Calculations on a dangling bond of Si3≡Si• type near the Si(001)/HfO2 interface (0.6 Å into the Si from interface 1, the upper (001) face of Si against HfO2, total charge 0, reaction: among the atoms of Si• + HF, a step that breaks Si-Si, Hf-F and O-H and forms Si-F, Si-H and O-Hf) with LC-ωPBE (remark: one path at one site in one model; an end point may not be fully relaxed; the path dips below its end; not checked against measurements) yield an energy difference between final and initial states, E_f − E_i of -0.12 eV. Calculations on an N dangling bond (backed by three Ga) near the interface of Al2O3 on GaN(0001) (1.1 Å into the GaN from interface 2, the N face, (000-1), of GaN against Al2O3, total charge 0, reaction: N• + H2 → N-H + H) with r²SCAN (remark: one path at one site in one model; the start was held apart, and is no minimum; the released atom ends up bonded, not free; not checked against measurements) yield an energy difference between final and initial states, E_f − E_i of -0.76 eV.